TiMoSi in Pnma, neutral Mo-on-Si antisite, 24-atom cell; GGA-PBEsol; density of states within about 0.4 eV of the Fermi level: 0.639 states/eV per atom
In7P2Sb5 in Cm, No. 8, neutral P vacancy (site 1 of 2), 42-atom cell, chemical potentials of the pure elements; r²SCAN+rVV10 (remark: doubtful: it includes the strain energy of another functional's geometry); formation energy: 2.42 eV
zinc chromium gallium selenide Zn2Cr3GaSe8 in R-3m, No. 166; DFT-LDA (remark: not the ground state); largest spin moment on one atom: 2.735 μB
Ag2HgSiSe3Te in Cm; GGA-PBEsol; formation energy: -0.18 eV per atom
sodium gallium silicide NaGaSi in P63/mmc, No. 194, (11-20)-oriented surface, film thickness 8.2 Å; HSE; electron affinity: 3.51 eV
intermetallic MoIrAl in Imma, No. 74; GGA-PBEsol; volume: 14.5 Å³ per atom
calcium copper indium silicide Ca3CuIn3Si2 in P-62m, No. 189, (10-10)-oriented surface, film thickness 12.5 Å; r²SCAN+D3(BJ); density of states within about 0.2 eV of the Fermi level: 0.301 states/eV per atom
VHfTaC3 in I4mm, (100) surface, 9.4 Å film; mBEEF (remark: doubtful: it includes the strain energy of another functional's geometry); surface energy: 2.98 J/m²
Sc2AlSi2 in P4/mbm, Tl substituting for Al, 1 in 6; HSE12; density of states within about 0.4 eV of the Fermi level: 0.260 states/eV per atom
barium thallium zinc sulfide Ba7Tl12Zn2S14 in P1, No. 1, middle pair; HSE; calculated widest gap near the Fermi level: 1.615 eV; calculated gap between filled and empty levels: 1.615 eV
intermetallic Y6FeSn2(10-10) in P-62m, No. 189, film thickness 13.9 Å; GGA-PBEsol; mean distance to the nearest neighbour: 2.995 Å; distance between the film's outermost nuclei: 12.11 Å; shortest distance between two atoms: 2.829 Å
Cs2PtSSe in Imm2; r²SCAN; formation energy: -1.09 eV per atom